Calculated properties

Crystal & Symmetry & Functional & Mean distance from the P site to its 6 nearest neighbours [Å] \\
\hline
CrTiCP & Pm & DFT-PBEsol & 2.510 \\
TaNb$_{2}$P$_{3}$ & Cm, no. 8 & DFT-r2SCAN & 2.539 \\